First-principles data

HSE06 run on Ni2CuAl3 [P4/mmm], (110) slab, 4.1 Å thin film (remark: doubtful: it includes the strain energy of another functional's geometry) finished: γ_surf = 1.54 J/m^2
HSE06 run on InAl2PSb2 [P3m1], (11-20) slab, 6.4 Å thin film finished: γ_surf = 0.52 J/m^2
PBEsol+D3 run on Bi2Se2Te [R3m], sheet, 1L (remark: doubtful) finished: valence band maximum below the vacuum level = 5.44 eV
HSE06 run on ordered CuSn0.75Si0.25P2 [C2] finished: calculated bandgap = 0.00 eV
HSE06 run on Y3ScAg2 [P4/mmm], (110) surface, 10.0 Å film finished: N(E) within ~0.2 eV of E_F = 0.746 states/eV per atom
PBEsol run on Ti4CP2N [P-3m1], (11-20) slab, 4.7 Å thin film finished: N(E) within ~0.2 eV of E_F = 0.543 states/eV per atom
HSE06 run on Pb7STe6 [C2/m], Sn substituting for Pb (site 4 of 4), 1 in 21 finished: ΔE_sub = 0.41 eV
r²SCAN run on kutnohorite CaMnC2O6, point defect Fe_Mn, 1 of 4 replaced finished: a-axis lattice constant = 4.884 angstrom, cell length c = 16.18 angstrom, mean distance between the dopant and its 6 nearest neighbours = 2.137 angstrom, volume change per atom = -0.733 %